Computed values

Na₂Sc₅AlSn₂O₂ [I4/mmm] / DFT-r2SCAN / volume 20.8 A^3/atom